First-principles data

[HSE06 on r2SCAN+rVV10 geometries] rock salt Al0.75Sc0.25N with Hf on 8.33% of the cation sites and C on 8.33% of the anion sites, stress-free, one quasi-random Al32Sc12Hf4C4N44 cell (remark: not checked against measurements): highest filled level relative to the wurtzite phase's (aligned at the anions) = 0.53 eV, lowest empty level relative to the wurtzite phase's (aligned at the anions) = -0.98 eV
[r2SCAN+rVV10] tin substituting for germanium in a free-standing black-phosphorus-like puckered GeS monolayer (remark: a lower bound, as the guest's own compounds aren't counted; not checked against measurements): formation energy when neutral (Ge-rich, with Sn from α-Sn) = -0.39 eV, formation energy when neutral (S-rich, with Sn from α-Sn) = -0.72 eV
[r2SCAN] monoclinic hafnia, defect pair of silicon at the hafnium position and silicon at the hafnium position (Si_{Hf}–Si_{Hf}), charge -2, C1 symmetry, local vibrational mode: the 2nd highest of 2, mainly a stretch of O-Si (remark: may lie within the host's longitudinal optical band): share of the mode's kinetic energy (on an O 1.66 Å from the defect's Si) = 0.43, share of the mode's kinetic energy (on the defect's Si with the shorter distance to its nearest O) = 0.33, share of the mode's kinetic energy (on an O 1.65 Å from the defect's Si) = 0.08, share of the mode's kinetic energy (on an O 1.72 Å from the defect's Si) = 0.03
[HSE06-D3(BJ)//r2SCAN+rVV10] amorphous SiO2 with 4.1 OH/nm², Si2Cl6 adsorbed on a full inhibitor layer of (dimethylamino)trimethylsilane (bound by SiMe3(NMe2) + H* → SiC3H9* + C2H7N; 2.8 per nm²), slab cell with a surface area of 1.45 nm² (remark: not checked against measurements; one patch of a glass that a learned potential made; the slab has a lower form): molecular adsorption energy (negative if bound) = -0.64 eV
[PBEsol + defect scattering theory] pentatitanium trisilicide (space group P63/mcm), interstitial carbon (C_{i}) (remark: not checked against measurements; only the initial slope, as a whole at.% may add far less): residual resistivity in the dilute limit (averaged over directions) = 23.6 μΩ cm per at.%
[harmonic transition-state theory on rev-vdW-DF2] the reaction Al(C2H5)3I* + ScI2* → Al(C2H5)2I* + Sc(C2H5)I2* on Al/Sc-terminated Al3Sc(111) (remark: this method missed its lab check on barriers; the saddle is only one stage's, and another may be higher; DFT didn't follow the whole path): log10 of the forward rate constant in s⁻¹ (200 °C, per site at unit coverages) = 8.4, log10 of the forward rate constant in s⁻¹ (300 °C, per site at unit coverages) = 9.1, log10 of the forward rate constant in s⁻¹ (400 °C, per site at unit coverages) = 9.6
[PBE0-D3(BJ)/SMD//B3LYP-D4] the aqueous oxidation of the Ge-Ge bond of GeF3-GeH3 (a cluster model of germanium) by peracetic acid, 3 further explicit waters, etchant at 1 mol/L, multistep oxidation (remark: this method missed its lab check; B3LYP-D4 and ωB97M-V disagree, so the saddle may be misplaced; ωB97M-V's barriers for Ge and SiGe are far above those from measured etch rates): Gibbs energy barrier at 25 °C (largest rise from the reactants or any minimum reached first) = 77.6 kJ/mol, log10 of the Eyring rate per bond in s⁻¹ (25 °C, 1 mol/L of etchant) = -0.8
[HSE06+rVV10 on r2SCAN+rVV10 geometries] one Ti atom on free-standing pristine monolayer 1H-WS2 (remark: the same calculation in r2SCAN+rVV10 missed its lab check): energy relative to the free atom (at the transition state for passing through) = 1.07 eV
[r2SCAN+rVV10] planar-constrained hexagonal h-AlN with 33.3% of the cations replaced by Zn and 16.7% by Ta, fully relaxed Al24Zn16Ta8N48 supercell, one special quasi-random structure: volume per cation site = 21.74 Å³, c/a ratio = 1.300
[PW6B95-D3(BJ)//ωB97X-D3(BJ)] gas-phase protolysis Pt(CH3)3Cp + CH3OH → Pt(CH3O)(CH3)2Cp + CH4 (remark: the same calculation in ωB97M-V missed its lab check on activation energies): activation enthalpy at 298 K (from separated reactants, singlet path) = 184.1 kJ/mol
[transition-state theory on HSE06-D3(BJ)//r2SCAN+rVV10] amorphous Si2N2O functionalized with NH2 at 1.7/nm², OH at 3.4/nm² and NH at 3.4/nm², reaction N-H* + GeCl4 → N-GeCl3* + HCl, 10 Pa gas pressure, 1.18 nm² cell (remark: r2SCAN+rVV10 missed its lab check on sticking probabilities; includes a surface proton's move; its edge-sharing tetrahedra may be unusually reactive; one patch of a glass that a learned potential made; the slab has a lower form): log10 of the net rate per site in s⁻¹, ignoring competing reactions (150 °C) = -0.2, log10 of the net rate per site in s⁻¹, ignoring competing reactions (250 °C) = -0.3, log10 of the net rate per site in s⁻¹, ignoring competing reactions (350 °C) = -0.4, log10 of the net rate per site in s⁻¹, ignoring competing reactions (450 °C) = -0.5
[TASK] interstitial H near the interface of amorphous Al2O3 on amorphous In3GaZn2O8, 3.2 Å into the amorphous Al2O3 from interface 1, bonded to 1 O at charge +1, bonded to 2 Al + 1 Zn at charge -1 (remark: one site in one model; a metastable level in HSE06; its depth differs with its charge; the same calculation in HSE06 missed its lab check): transition level above valence band of amorphous In3GaZn2O8 (0/-1) = 1.29 eV